{"formula": "fluorinated β-Ga2O3 (010) surface with an F coverage of 11.6 nm⁻²", "case": "reaction Ga* + en(g) → Ga(en)* (en = ethylenediamine) at a top Ga atom (originally bonded to 3 F and 2 O), lateral cell area of 1.37 nm²", "xc": "r2SCAN+rVV10", "remark": "not checked against measurements; the surface is metastable, as it has a lower form", "ligand uptake energy (negative = exothermic) [eV]": -3.42}
{"formula": "monoclinic HfO2 (space group P21/c) in which yttrium substitutes for 12.5% of the cations, filling one by one consecutive cation layers normal to b of the polar phase, and 3.12% of the oxygen sites are left empty to compensate", "case": "Hf28Y4O62 cell at its equilibrium lattice parameters", "xc": "DFT-r2SCAN", "remark": "not checked against measurements", "mean high-frequency relative permittivity": 4.43}
{"formula": "second intermediate in the aqueous cleavage of the Si-Ge bond of Si(OH)2-Ge on an edge of a ten-atom cage cut from silicon and capped with H, as on a (100) face, with Si elsewhere (a cluster model of SiGe) by water", "case": "3 further explicit waters, in pure water, associative path; at this point: with the bond broken and a new group on the center", "xc": "B3LYP-D4/C-PCM", "Si–Ge distance to the leaving group [Å]": 4.170}
{"formula": "Ge-substituted BAs (F-43m, 1.56% Ge occupancy on the As site, 5.7×10²⁰ cm⁻³)", "case": "neutral dopants in a periodic supercell, undoped r2SCAN lattice parameters, without SOC", "xc": "HSE06 on r2SCAN geometries", "remark": "not checked against measurements", "Fermi level position below the valence band maximum [eV]": 0.247, "EC − EF [eV]": 1.997}
{"formula": "α-cristobalite SiO2(101) with 4.9 single silanols per nm²", "case": "band of the bend of OH bonded to Si (mixed with the Si-O stretch of OH bonded to Si; 3 modes per cell) at the reacting site after the step O-H* + MoCl5 → O-MoCl4* + HCl, 1.6 nm² cell", "xc": "r2SCAN+rVV10", "remark": "such values missed their lab check in r2SCAN+rVV10; the product may have lower forms", "harmonic vibrational frequency of the band's lowest mode [cm-1]": 867, "harmonic wave number of the uppermost mode in the band [cm-1]": 898}
{"formula": "amorphous InGaZnO4 (cooled at 270 K/ps)", "case": "H atom (neighbours Zn at 1.66 Å (which has 3 O), Zn at 1.69 Å (3 O); nearest O at 2.78 and 2.81 Å) at an O vacancy holding one H (charge 0; as H on metal; the missing O was bonded to 1 In and 3 Zn; nearest metals Zn at 1.9 Å, Zn at 2.1 Å, Zn at 2.3 Å, In at 2.5 Å and Ga at 3.7 Å)", "xc": "HSE06 on r2SCAN geometries", "remark": "not checked against measurements; a learned potential made the glass; the structure isn't a minimum in HSE06; this form is never the stable one in HSE06", "Fermi contact term of the ¹H hyperfine interaction [MHz]": 23.1, "weakest principal hyperfine coupling to the hydrogen-1 nucleus [MHz]": 19.7, "middle eigenvalue of the ¹H hyperfine matrix (ordered by magnitude) [MHz]": 20.1, "largest-magnitude principal value of the ¹H hyperfine tensor [MHz]": 29.4}
{"formula": "rutile SnO2", "case": "complex of N at the O position and Zn at the Sn position, charge-state-specific ground-state geometry", "xc": "DFT-HSE06", "remark": "the supercell may bias an open shell's anisotropy; not checked against measurements", "CTL (+3/+2) referenced to the valence band edge, cell volume changed hydrostatically by -1.5% [eV]": 1.634, "CTL (+3/+2) referenced to the valence band edge, cell volume changed hydrostatically by +1.5% [eV]": 1.724, "ε(+3/+2) − E_VBM at -2% biaxial (001) strain [eV]": 1.627, "ε(+3/+2) − E_VBM at +2% biaxial (001) strain [eV]": 1.789, "(+3/+2) charge transition level above the VBM at -1% strain under uniaxial stress along [100], most favorable defect orientation [eV]": 1.679, "(+3/+2) charge transition level above the VBM at +1% strain under uniaxial stress along [100], most favorable defect orientation [eV]": 1.692}
{"formula": "YAG (Y3Al5O12)", "sg": "Ia-3d", "case": "C at the O position", "xc": "DFT-HSE06", "remark": "an unsure finite-size correction; the host's gap may be too narrow", "(+6/+4) defect level above the top of the valence band [eV]": 1.60, "(+6/+4) defect level below the bottom of the conduction band [eV]": 4.69}
{"formula": "an adlayer of chd on Ir(100)", "case": "1.86 nm² cell, chd: 1,3-cyclohexadiene", "xc": "r2SCAN+rVV10//rev-vdW-DF2", "remark": "not checked against measurements; a forced packing, past saturation", "average adsorption energy per adsorbate at a coverage of 3.2 nm⁻² (negative if bound) [eV]": -2.55, "average adsorption energy per adsorbate at a coverage of 4.3 nm⁻² (negative if bound) [eV]": -1.62}
{"formula": "bare hexagonal La2O3(0001)", "case": "N atom (bonded to 2 O and La of the surface) of reacted NF3 (split into NO (with O from the slab, on La and O) and 3 × F (on La)), coverage 0.83 per nm²", "xc": "PBEsol ΔSCF on r2SCAN+rVV10 geometries", "remark": "not checked against measurements; other products may be lower; a little less sure, as it converged slowly", "N 1s chemical shift referenced to the nitrogen atom bonded to 3 F in the free NF3 molecule [eV]": -6.96}
{"formula": "unfunctionalized MgO(100)", "case": "ordered monolayer of the phosphonic acid C6H7O3P (R-PO(OH)2 → RPO3H* + H*, R = phenyl, H* on a surface anion), molecular coverage 3.79 nm⁻², 2 per periodic cell", "xc": "rev-vdW-DF2", "remark": "this kind of calculation missed its lab check; such changes were mostly too negative; protons moved, so the layer isn't quite the equation's product; the molecules pull a cation off the surface, and may etch it", "change in work function after coating, taken as the vacuum-level step with band bending neglected [eV]": -0.69}
{"formula": "single Au atom adsorbed on Hf(0001)", "xc": "DFT-PBEsol", "adatom–Hf bond length (shortest) at the most stable site [Å]": 2.72, "Δz from the clean surface's topmost atom, at the most stable binding site [Å]": 1.98, "abs(ms) of the adatom from Hirshfeld partitioning, lowest-energy adsorption site [μ_B]": 0.00, "energy in the hcp hollow less that in the fcc hollow [eV]": 0.133}